We ran PBEsol on Al2BaBi2O7 in R32, #155 and found that its formation enthalpy is -2.30 eV/atom.